ScTaRu₂ (space group #225) was studied in GGA-PBEsol, where its specific surface energy of the easiest face in its most favourable termination equals 2.25 J/m^2 and its Φ (lowest-energy face, lowest-energy termination) equals 2.48 eV.

Within r²SCAN+rVV10, ScMn2Ga5 (space group I4/mmm) is found to have a specific surface energy of the easiest face in its most favourable termination of 1.36 J/m^2 and a Φ (lowest-energy face, lowest-energy termination) of 4.63 eV.